{"formula": "Mg4NbPd5", "sg": "P4/mmm", "xc": "r²SCAN", "Nb 4d electron count per atom (filled states)": 4.2, "EF-referenced center of mass of the occupied Nb 4d partial DOS [eV]": -2.18, "Pd 4d electron count per atom (filled states)": 9.5, "EF-referenced center of mass of the occupied Pd 4d partial DOS [eV]": -3.42}
{"formula": "MnNi2Zn2", "sg": "C2/m", "xc": "r²SCAN", "Mn 3d electron count per atom (filled states)": 5.7, "EF-referenced center of mass of the occupied Mn 3d partial DOS [eV]": -2.86, "Ni 3d electron count per atom (filled states)": 9.0, "EF-referenced center of mass of the occupied Ni 3d partial DOS [eV]": -1.82, "Zn 3d electron count per atom (filled states)": 10, "EF-referenced center of mass of the occupied Zn 3d partial DOS [eV]": -7.56}
{"formula": "BaBiBSe4", "sg": "P2_1/m", "xc": "r²SCAN+rVV10", "shortest B–Se bond length [Å]": 2.05, "shortest Bi–Se bond length [Å]": 2.82, "shortest Ba–Se bond length [Å]": 3.25}
{"formula": "SrIrZn", "sg": "Imma", "xc": "r²SCAN", "Ir 5d electron count per atom (filled states)": 8.6, "EF-referenced center of mass of the occupied Ir 5d partial DOS [eV]": -2.06, "Zn 3d electron count per atom (filled states)": 10, "EF-referenced center of mass of the occupied Zn 3d partial DOS [eV]": -7.36}
{"formula": "Na2MgSe2", "sg": "Ibam", "xc": "r²SCAN+rVV10 shifted to the HSE06 gap", "refractive index at 589 nm for light polarized along a": 2.15, "n (E ∥ b, λ = 589 nm)": 2.09, "index of refraction for c-polarized light (589 nm)": 2.16}
{"formula": "C13H12BrCl2NO5", "sg": "P-1", "xc": "r²SCAN+rVV10", "effective mass of electrons at an angle of 31° to the crystallographic a axis [m₀]": 8.8, "electron effective mass along a direction 18° from [11−1] [m₀]": 18}
{"formula": "Cs2HgCl2F2", "sg": "I4/mmm", "xc": "r²SCAN+rVV10", "⟨V_Bader⟩(Cs) [Å³]": 34.5, "⟨V_Bader⟩(Hg) [Å³]": 18.4, "⟨V_Bader⟩(Cl) [Å³]": 33.3, "⟨V_Bader⟩(F) [Å³]": 14.8}
{"formula": "LiPa5Se8", "sg": "I-4", "xc": "r²SCAN", "V/N [Å3/atom]": 23.8}
{"formula": "Mg2Al", "sg": "Cmcm", "xc": "r²SCAN", "density of states at the Fermi energy [per eV per atom]": 0.43}
{"formula": "Zn5In2Te8", "sg": "I-4m2", "xc": "r²SCAN+rVV10", "E_f [eV/atom]": -0.49}
{"formula": "TiNi4Rh", "sg": "P6/mmm", "xc": "r²SCAN", "calculated band-gap energy [eV]": 0.00}
{"formula": "Sc5CuAg4", "sg": "P4/mmm", "xc": "r²SCAN", "rigidity modulus [GPa]": 36.2, "tensile modulus [GPa]": 95.9, "Poisson ratio": 0.32, "ρ [g/cm3]": 6.19, "bulk modulus −V(∂P/∂V) [GPa]": 90.3, "universal anisotropy factor AU": 0.62}
{"formula": "Zn2Ga5Al4", "sg": "P-1", "xc": "r²SCAN", "density of states at the Fermi energy [per eV per atom]": 0.35}
{"formula": "ZnSe", "sg": "R3m", "xc": "r²SCAN shifted to the HSE06 gap", "calculated onset–gap separation (E_onset − E_gap) [eV]": 0.04, "E_onset (direct absorption, α = 10/μm) [eV]": 3.79, "direct optical absorption coefficient α at λ = 589 nm [per μm]": 0.00, "ideal PCE at 0.5 μm absorber thickness (direct transitions only) [%]": 12.8}
{"formula": "Na2SnTeO6", "sg": "P21/c", "xc": "HSE06", "calculated minimum direct energy gap [eV]": 3.00, "calculated band-gap energy (incl. SOC) [eV]": 3.00, "calculated direct gap Eg,dir with spin-orbit coupling included [eV]": 3.00}
{"formula": "C13H13BrO3S", "sg": "P-1", "xc": "r²SCAN+rVV10", "hole effective mass at 18° from the a axis [m₀]": 4.4, "hole mass along an axis tilted 16° from [110] [m₀]": 8.3, "effective mass of holes at 16° to the ab-plane normal [m₀]": 12}